Simulation summary

Measurements on CaMgAsO4F (tilasite, C2/c) at ambient pressure find a refractive index of 1.66 (single crystal, at 589 nm, single listed index).
Task: estimate the DFT-PBEsol result for CaMgAsO4F (C2/c) (at 8 GPa).
Answer: lowest optical phonon at the zone centre (negative if imaginary) 48.91 cm⁻¹, mean electronic relative permittivity 3.090 and long-wavelength refractive index (mean over directions) 1.758

Task: estimate the PET-OMat-S (machine-learned potential) result for Hf₂IrCu (#225).
Answer: lowest optical phonon at the zone centre (negative if imaginary) 51.13 cm⁻¹

Q: What does MACE-MPA-0 (machine-learned potential) give for Na₃LiSe₂ (#115)?
A: The lowest optical phonon at the zone centre (negative if imaginary) is 83.43 cm⁻¹.

Task: estimate the GFN1-xTB (tight binding) result for Sn₃GeSi (#160) (+1.8% shear, axes [1-100] and [0001]).
Answer: lowest optical phonon at the zone centre (negative if imaginary) 20.62 cm⁻¹

Q: What does DFT-r2SCAN give for Ga₄N₂PAs (#160)?
A: The lowest optical phonon at the zone centre (negative if imaginary) is 58.66 cm⁻¹.

Q: What does DFT-PBEsol give for Al₃GaN₄ (#115)?
A: The lowest optical phonon at the zone centre (negative if imaginary) is 181.5 cm⁻¹, the mean lattice thermal conductivity at 300 K is 115.4 W/(m K), the lattice thermal conductivity across the c axis at 300 K is 139.1 W/(m K), the lattice thermal conductivity along the c axis at 300 K is 68.04 W/(m K) and the mean lattice thermal conductivity at 300 K with a single isotope of each element is 119.6 W/(m K).

Task: estimate the SevenNet-l3i5 (machine-learned potential) result for MoPt₃Al₂ (#123).
Answer: lowest optical phonon at the zone centre (negative if imaginary) 38.27 cm⁻¹

Q: What does DFT-PBEsol give for Ag2CO3 (P21/m) (at 2.5 GPa)?
A: The lowest optical phonon at the zone centre (negative if imaginary) is 17.22 cm⁻¹.

Q: What does DFT-PBEsol give for ScAlN₂ (#115) (4.5 GPa)?
A: The lowest optical phonon at the zone centre (negative if imaginary) is 267.4 cm⁻¹, the mean lattice thermal conductivity at 300 K is 86.05 W/(m K), the lattice thermal conductivity across the c axis at 300 K is 101.4 W/(m K), the lattice thermal conductivity along the c axis at 300 K is 55.31 W/(m K) and the mean lattice thermal conductivity at 300 K with a single isotope of each element is 86.12 W/(m K).

Task: estimate the PET-MAD-S 1.6+D3(BJ) (machine-learned potential) result for TiSnS4 (I-4).
Answer: lowest optical phonon at the zone centre (negative if imaginary) 92.09 cm⁻¹

Q: What does DFT-PBEsol give for CsZnSb (#216)?
A: The lowest optical phonon at the zone centre (negative if imaginary) is 89.76 cm⁻¹.

Q: What does DFT-PBEsol give for TaRuRh₂ (#123)?
A: The lowest optical phonon at the zone centre (negative if imaginary) is 135.1 cm⁻¹.